compound & case & functional & remark & ΔE$_{B}$(Si 2p) relative to the same atom in the defect-free system [eV] \\
\hline
SiO2 on the polar faces of 4H-SiC (model 3) & Si atom (bonded to 1 H at 1.81 Å and 3 C at 1.84 to 1.86 Å; bonded to the added H; 5.9 Å into the 4H-SiC from the interface at the Si face (0001) of 4H-SiC) at interstitial H (charge +1; 4.5 Å into the 4H-SiC from the interface at the Si face (0001) of 4H-SiC) in a stack & r2SCAN ΔSCF on HSE06 geometries & atoms' shifts narrowly missed their lab check; one small model of the interface; the frozen core made Si's shifts 12% too large in test molecules & 1.06 \\